DFT-r2SCAN predicts that the (101) surface plane of NdPd2Si2 (I4/mmm) (terminated by a half layer of Nd, with Pd beneath) has an outer atoms move out from slab middle (Nd) of -0.27 Å.